First-principles data

Crystal	Case	Functional	Remark	Result
Ti-N scission by HCl at an oxidized Ti nitride surface (aqueous, cluster model Ti(OH)<sub>3</sub>-NH<sub>2</sub>)	3 additional explicit water molecules, 1 M preassociated etchant, incoming ligand binds to the metal first	ωB97M-V/SMD//B3LYP-D4	this method missed its lab check; the change with temperature is unreliable; a lower path may exist; the metal has fewer neighbors than in many solids, so may react far more easily than its film; the metal may hold too few waters; ωB97M-V's barriers on metals are below measured ones	Gibbs energy barrier at 80 °C (largest rise from the reactants or any minimum reached first) 116.8 kJ/mol; log10 of the Eyring rate per bond in s⁻¹ (80 °C, 1 mol/L of preassociated etchant) -4.4
aqueous cleavage of the B-O bond of B(OH)2-OSi(OH)3 (a cluster model of borosilicate glass) by HF with acetic acid	with 3 extra water molecules treated explicitly, 1 mol L⁻¹ preassembled etchant, via an associative pathway	ωB97M-V/SMD//B3LYP-D4	this method missed its lab check; the change with temperature is unreliable	Gibbs energy barrier at 80 °C (largest rise from the reactants or any minimum reached first) 52.3 kJ/mol; log10 of the Eyring rate per bond in s⁻¹ (80 °C, 1 mol/L of preassociated etchant) 5.1
aqueous-phase Si-N cleavage by HF + AcOH in Si(NHSiH<sub>3</sub>)<sub>2</sub>F-NHSiH<sub>3</sub> (SiN cluster model)	with 3 extra water molecules treated explicitly, 1 mol L⁻¹ preassembled etchant, via an associative pathway	ωB97M-V/SMD//B3LYP-D4	this method missed its lab check; the change with temperature is unreliable; ωB97M-V's Si-N barriers are far below those from measured etch rates	Gibbs energy barrier at 80 °C (largest rise from the reactants or any minimum reached first) 57.3 kJ/mol; log10 of the Eyring rate per bond in s⁻¹ (80 °C, 1 mol/L of preassociated etchant) 4.4
the aqueous cleavage of the Si-Si bond of Si(SiH3)2F-SiH3 (a cluster model of silicon) by F⁻	3 further explicit waters, etchant at 1 mol/L, associative path	ωB97M-V/SMD//B3LYP-D4	this method missed its lab check; the change with temperature is unreliable	Gibbs energy barrier at 80 °C (largest rise from the reactants or any minimum reached first) 82.4 kJ/mol; log10 of the Eyring rate per bond in s⁻¹ (80 °C, 1 mol/L of etchant) 0.7